Computed values

Q: What does LDA give for a sheet of Ge2TeSe (+2% uniaxial strain along a shortest lattice vector)?
A: The IP is 4.82 eV.